{"compound": "three-step thermal ALD of CoSi2 with Co(CH2CHCH2)(CO)3, SiHCl3 and H2 pulses, in that order, on Si-terminated CoSi2(111)", "system": "doses: 10 Pa for 2 s then 100 Pa for 10 s then 100 Pa for 10 s, with 5 s purges", "method": "a mean-field microkinetic model on r²SCAN+rVV10//rev-vdW-DF2 (worse than guessing on published processes)", "remark": "this model missed its lab check; growth from the precursor alone may be false; the model has no sink for the precursor's carbon, so any that stays limits growth; saturation is unsure, as dense layers rebuild the surface; self-limited growth, off the film's composition, with solid C favoured; not yet steady", "net Co growth per cycle (200 °C) [atoms/nm²]": 0.63, "net Si growth per cycle (200 °C) [atoms/nm²]": 0.00}
{"compound": "aqueous Si(OH)3-SiH2BH3⁻", "system": "before reaction begins at the bond denoted by the dash", "method": "B3LYP-D4/C-PCM", "remark": "continuum solvation is poor at so high a charge", "Si-Si distance (bond to the leaving group) [Å]": 2.339}
{"compound": "amorphous gallium zinc oxide with an atomic Ga:Zn ratio of 5:1", "system": "O atom (neighbours Ga at 1.80 Å (which has 4 O), Ga at 1.82 Å (5 O), Ga at 2.26 Å (5 O); 2.73 Å from the defect) at interstitial H (charge -1; as H on metal; nearest metals Ga at 1.7 Å, Ga at 2.0 Å, Ga at 2.2 Å, Ga at 2.7 Å and Ga at 2.9 Å)", "method": "HSE06 on r²SCAN geometries", "remark": "such values missed their lab check; a learned potential made the glass; usually not the lowest form at this charge", "quadrupole coupling C_Q of ¹⁷O [MHz]": 5.89, "field-gradient asymmetry η": 0.42}
{"compound": "V_O + H + F complex near the a-HfO2/a-InGaZn4O7 interface", "system": "0.6 Å from interface 1 on the amorphous InGaZn4O7 side", "method": "HSE", "remark": "one site in one model", "net spin moment (charge state +1) [μB]": 1, "largest Hirshfeld spin of one atom, on H (charge state +1) [μB]": 0.25}
{"compound": "water attack on the SiN_x model cluster Si(NHSiH3)F2-NHSiH3 in the aqueous phase with rupture of the Si–N bond", "system": "extra explicit H2O: 3, medium: pure water, mechanism: associative", "method": "ωB97M-V/SMD//B3LYP-D4", "remark": "this method missed its lab check; in ωB97M-V/SMD it lies below a neighboring minimum, so is no barrier from that side", "Gibbs energy of the second transition state relative to the separated reactants (H transfer, 25 °C) [kJ/mol]": 31.8, "Gibbs energy of the third transition state relative to the separated reactants (H transfer, 25 °C) [kJ/mol]": 31.4}
{"compound": "gas-phase reaction InF3(OH2) → InF3 + H2O", "method": "a collision-limit estimate on r²SCAN-D4//PBE0-D3(BJ)", "remark": "not checked against measurements", "log10 of an upper bound on the high-pressure rate constant in s⁻¹ (200 °C)": 5.6, "log10 of an upper bound on the high-pressure rate constant in s⁻¹ (300 °C)": 7.4, "log10 of an upper bound on the high-pressure rate constant in s⁻¹ (400 °C)": 8.7}
{"compound": "dissociative ionization of gas-phase InF2I by electron impact to give InF2⁺ + I + 2e⁻", "method": "PBE0-D3(BJ)//ωB97X-D3(BJ)", "remark": "not checked against measurements", "thermochemical threshold energy at 0 K [eV]": 11.61}
{"compound": "bare Cu(111)", "system": "C atom (bonded to 2 C and S) of intact adsorbed PhSH, coverage 1.14 per nm²", "method": "r²SCAN+rVV10", "bond length C-C [Å]": 1.40, "bond length C-S [Å]": 1.78, "height above the adsorbate-free surface's top heavy atom [Å]": 2.8}
{"compound": "α-cristobalite SiO2(101) with 4.9 single silanols per nm²", "system": "C atom (in C4H10AlO4; bonded to 3 H and O) of the adsorbed product of the step O-AlMe(OiPr)* + O3 → O-Al(OiPr)(OOOMe)* (earlier: AlMe2(OiPr) monomer binds at O-H and loses Me as CH4), coverage 0.61 per nm²", "method": "r²SCAN on r²SCAN+rVV10 geometries", "remark": "the product may have lower forms", "Bader charge of C (ground state) [e]": 0.46, "Bader charge of C (with the core hole, counting its charge) [e]": -0.60, "adsorbate's gain of Bader electrons with the core hole (which overstates the charge transfer)": 0.07}
{"compound": "the second intermediate in the aqueous cleavage of the Ti-O bond of Ti(OH)2F-OTi(OH)3 (a cluster model of TiO2) by HF", "system": "3 further explicit waters, etchant at 1 mol/L, a path on which the metal first binds the new group; at this point: with the bond whole and a new group other than water on the metal", "method": "B3LYP-D4/C-PCM", "Ti-O distance (bond to the leaving group) [Å]": 2.068}
{"compound": "C96H54 model of a-C:H at 36 at% H", "system": "one CO2 molecule, most favorable site in one cell, center to nearest glass atom 2.69 Å before insertion, shortest contact after insertion 2.46 Å for O–H", "method": "PBE0-D3(BJ) on r²SCAN+rVV10 geometries", "remark": "not checked against measurements; the glass is a bond-switching model; for the intact gas, which may also react with the glass", "solution energy (from the free gas, negative if bound) [eV]": -0.38}
{"compound": "Si3Ge (space group P-4m2) with 12.5% of the Ge atoms replaced by Ga (1.5×10²¹ cm⁻³)", "system": "ordered alloy, periodically repeated neutral dopants, lattice constants fixed at the undoped r2SCAN values, no SOC", "method": "r²SCAN", "remark": "not checked against measurements", "Fermi level below the valence band edge [eV]": 0.410, "Fermi level below the conduction band edge [eV]": 0.900}